Within r²SCAN, Cr₂FeNi₃ (P4/mmm, tetragonal) is found to have an electronic DOS in a window of about ±0.2 eV centered on the Fermi energy of 0.752 states/eV per atom, a spin polarization near EF of 24.38 % and a highest spin magnetic moment among all atomic sites of 2.818 μB.

Within HSE06, K₂Li₂HfS₄ (C2/m, monoclinic) is found to have a calculated VBM–CBM gap of 2.46 eV.